Compound, System, Theory, H-Ga distance at the transition state (a bond that the reaction forms) [Å], Si-N distance at the transition state (a bond that the reaction forms) [Å], Si-H distance at the transition state (a bond that the reaction breaks) [Å], Lower bound on the transition state's imaginary frequency [cm-1]
otherwise bare GaN(10-10), "reaction SiH3* → SiH2* + H* (decomposition of an adsorbed fragment; the group's H moves to a surface Ga atom that is three or more bonds from its site, and its Si atom bonds to a surface N atom that is two bonds from its site) at two bonded surface atoms (Ga-H and N-SiH3), 1.32 nm² cell", r2SCAN+rVV10, 1.75, 2.21, 1.79, 165